## W3Mo5N8 [P-6m2], at 20 GPa
r2SCAN results
volumetric strain: -4.638 %

## bismuthyl chloride (BiOCl), two-dimensional (2D) nanosheet
PBEsol results
electron affinity: 4.62 eV